First-principles data

We ran r2SCAN+U on CaNiV2O5 (C2221) and found that its ΔE vs. competing phases is 76 meV per atom.